Computed values

MgZnO2 (Pmc21) with Mo on 12.5% of the Mg sites (2.6×10²¹ cm⁻³), ordered alloy, periodic array of neutral dopants, at the undoped r2SCAN lattice, lowest competing form, site symmetry 1 by r2SCAN (remark: not checked against measurements) → energy difference from the preferred form (site symmetry 1) 0.11 eV, average Mo nearest-neighbor distance 2.106 Å, shortest bond length around Mo 1.989 Å, maximum nearest-neighbor (NN) distance d_max of Mo 2.295 Å, Mo off-center displacement 0.38 Å, magnetic moment per impurity atom 3.82 μB